Simulation summary

HSE06@PBE run on ordered Ge0.25Si0.75O2 [C2], uniaxial strain ∥ [010]: +0.8% finished: theoretical lowest direct bandgap = 6.822 eV
PBEsol run on BeCd2HgS4 [Pm] (remark: doubtful: it includes the strain energy of another functional's geometry) finished: formation energy per atom = -0.58 eV per atom
LAK run on Ga2Al2N3Sb [Pm], (001)-plane biaxial strain: -2.25% finished: D(E) averaged from about 0.2 eV below to about 0.2 eV above EF = 0.079 states/eV per atom
PBE run on HfZr3O8 [P-4m2], +0.8% biaxial strain in the (110) plane finished: theoretical energy gap = 4.21 eV
PBEsol run on HfWC [P3m1] finished: V/N = 13.8 Å³/atom
PBEsol run on Li6CdIn5 [P3m1], -0.8% biaxial strain in the (0001) plane finished: relative change in the (0001) interplanar spacing = 0.157 %
r²SCAN run on Ti2TaNbRu4 [P4/mmm], -2% uniaxial strain along [110] finished: D(E) averaged from about 0.2 eV below to about 0.2 eV above EF = 0.769 states/eV per atom, strain-induced change in total energy = 5.167 meV atom⁻¹, σ (uniaxial, tension positive) = -5.475 GPa
EAM (force field) run on NiCuAl2 [Cmmm] finished: bulk elastic modulus = 83 GPa
PBE run on HgMnSSe [P3m1], fixed HgZnSSe cell finished: maximum spin magnetic moment on a single atom = 4.168 μ_B
PET-OMAD-S+D3(BJ) (machine-learned potential) run on YSc2Ga2N5 [Imm2], +1.6% strain along the [001] axis, no transverse cell relaxation finished: strain-induced change in total energy = 3.350 meV atom⁻¹, σ (uniaxial, tension positive) = 5.923 GPa
rigid-ion Morse (force field) run on MgZn5O6 [R3], -1.5% biaxial strain in the (10-10) plane finished: V/N = 11.6 Å³/atom
MACE-MPA-0 (machine-learned potential) run on NiSi3P4 [I-42m], external pressure of 4 GPa (remark: without LO-TO splitting) finished: maximum zone-center phonon frequency (no LO-TO splitting) = 430 1/cm
PET-MAD-S 1.6 (machine-learned potential) run on AgGaOS [Pmm2], (010)-plane biaxial strain: -2.4% finished: V/N = 16.8 Å³/atom
PBE run on ordered PtGe0.4Si0.6 [P4/mmm] finished: D(E) averaged from about 0.2 eV below to about 0.2 eV above EF = 0.388 states/eV per atom
PBE0@PBE run on LaYAl2O6 [I-42m], +3% equibiaxial strain in (100), other strain components zero finished: theoretical energy gap = 5.97 eV
PBE run on SnZrF6, 2D slab finished: theoretical lowest direct bandgap = 4.915 eV
PBE+D3(BJ) run on BeBrCl [Ima2], +2% strain along the [001] axis, no transverse cell relaxation finished: strain-induced change in total energy = 0.234 meV atom⁻¹, σ (uniaxial, tension positive) = 0.237 GPa
PET-MAD-S 1.6 (machine-learned potential) run on NaAgFBr [R3m] finished: formation energy per atom = -1.57 eV per atom
PBE run on Pb2SnTiO6 [R3m], uniaxial strain ∥ [0001]: +1.6% finished: V/N = 13.6 Å³/atom
MEAM (force field) run on CoCu [Pm-3m] finished: V/N = 11.7 Å³/atom
PBE run on In2Ga2AlP5 [R3m], external pressure of 0.5 GPa finished: harmonic average of the effective mass of holes over crystal directions = 0.204 m₀
PBE run on WTeO6 [R-3], +3% equibiaxial strain in (0001), other strain components zero finished: theoretical energy gap = 1.31 eV
LDA run on CaMgB8 [Pmn2_1], -1.5% equibiaxial strain in (001), other strain components zero (remark: doubtful: the gap is so narrow that the bands may be crossed or inverted) finished: theoretical lowest direct bandgap = 1.210 eV
PBEsol run on HfTiW2Mo2 [Imm2], (001)-plane biaxial strain: -1% finished: longest W bond length in the first coordination shell = 2.634 Å, relative change in the (001) interplanar spacing = 1.120 %